r2SCAN+rVV10 gives the reaction C2H3O2* + N2H4 → AcOH + NHNH2* at a full inhibitor layer of acetic acid (bound by AcOH + OH* → C2H3O2* + H2O; 0.7 per nm²) on methylated amorphous SiO2 (a model of SiOCH), with 2.8 Si-CH3 and 1.4 OH per nm² (1.45 nm² cell) (remark: one patch of a glass that a learned potential made; the slab may have a lower form) a dTS(H–O) of the bond formed in the reaction of 1.19 Å, a dTS(N–Si) of the bond formed in the reaction of 1.82 Å, a dTS(N–H) of the bond cleaved in the reaction of 1.30 Å, a dTS(O–Si) of the bond cleaved in the reaction of 3.33 Å, a minimum possible magnitude of the transition state's imaginary frequency of 542 1/cm and a zero-point energy correction to the transition-state energy relative to the separated reactants of -0.03 eV.